First-principles data

## γ-Si3N4 [Fd-3m], (111) surface, ending in half a plane of Si over Si and 4 N, from the bulk band edges
DFT-r2SCAN results
ionisation energy: 6.1 eV

## monoclinic Fe2O9S2(110) surface [C2/m], terminated by a half layer of O, with O, S, a half layer of O and Fe beneath, from the bulk band edges
r2SCAN+U results
ionisation energy: 9.0 eV

## orthorhombic Cs3AsSe4(011) surface [Pnma], Se-terminated, with Cs beneath, from the bulk band edges
DFT-HSE06 results
ionisation energy: 5.3 eV

## Ba2ZnS3 [Pnma], (100) surface, ending in half a plane of Ba over S, from the bulk band edges
DFT-HSE06 results
ionisation energy: 5.0 eV

## Li3Ga(BO3)2 [P-1], (100) surface, ending in O over Li2B, O and O, from the bulk band edges
DFT-r2SCAN results
ionisation energy: 6.4 eV

## Mg2Si2AsP3 [C2], (30-1) surface, ending in P over Mg2Si2AsP, from the bulk band edges
DFT-HSE06 results
ionisation energy: 5.9 eV

## orthorhombic TiNa2Cl4(110) surface [Pbam], Na-terminated, with Cl beneath, from the bulk band edges
r2SCAN+U results
ionisation energy: 4.2 eV

## orthorhombic GaAgTeSe(101) surface [I212121], Ag-terminated, with Se beneath, from the bulk band edges
DFT-HSE06 results
ionisation energy: 5.6 eV